| Formula | Symmetry | Method | Average of the 6 shortest interatomic distances from the V site [Å] |
|---|---|---|---|
| V$_2$WTiO$_8$ | No. 6 | GGA-PBE | 1.979 |
| V$_2$Ta$_3$C$_5$ | No. 12 | r²SCAN | 2.167 |
| SbVF$_8$ | No. 12 | PBE+D3(BJ) | 1.913 |
| V$_3$CN$_2$ | No. 12 | r²SCAN | 2.059 |
| VNb$_2$N$_3$ | No. 12 | r²SCAN | 2.121 |
| NaVO$_2$ | No. 12 | GGA-PBEsol | 2.022 |
| VWCrN$_3$ | No. 156 | r²SCAN | 2.084 |